Simulation summary

| compound | symmetry | system | method | remark | principal ¹⁰⁷Ag hyperfine value (smallest in size) [MHz] | principal ¹⁰⁷Ag hyperfine value (middle in size) [MHz] | principal ¹⁰⁷Ag hyperfine value (largest in size) [MHz] | core-polarization part of the isotropic ¹⁰⁷Ag hyperfine coupling [MHz] |
|---|---|---|---|---|---|---|---|---|
| wurtzite ZnO | P63mc | Ag on Zn's site next to N on O's site, charge -1, spin 1/2, about C3v symmetry, nucleus: Ag with 1 N at 2.14 Å and 3 O at 2.25 to 2.26 Å, part of the defect, 2.14 Å from the atom with the most spin | DFT-HSE06 | transition-metal guests' couplings missed their lab check; the orbital term is left out, and may be large | -0.59 | -0.59 | -79.2 | 6.97 |